Q: What does RPBE give for weissbergite (TlSbS$_{2}$) (P$\bar{1}$, No. 2)?
A: The E$_{form}$ is -0.4 eV per atom.

Q: What does BEEF-vdW give for FeB-type TiSi (Pnma)?
A: The E$_{form}$ is -0.8 eV per atom.
In the lab, it shows a formation enthalpy of -39.2 kcal/mol (orthorhombic).

Task: estimate the vdW-DF3-opt2 result for SiS2-type BeCl$_{2}$.
Answer: E$_{form}$ -1.6 eV per atom
In experiments on it, the formation enthalpy is -117.1 kcal/mol (α', direct combustion of elements).

Task: estimate the PBEsol result for In2Te3 (Imm2).
Answer: E$_{form}$ -0.2 eV per atom
When In2Te3 (cubic, F-43m) is measured, the formation enthalpy is -191.6 kJ/mol, or -0.3972 eV/atom (298 K).